Computed values

| crystal | symmetry | case | theory | remark | formation energy from the elements [eV/atom] |
|---|---|---|---|---|---|
| rhombohedral SnBiSbTe<sub>4</sub> | R3m | 2D sheet, 1 layer thick | rev-vdW-DF2 | - | -0.14 |
| D022-TiGa<sub>3</sub> | - | - | DFT-PBEsol | doubtful: it includes the strain energy of another functional's geometry | -0.43 |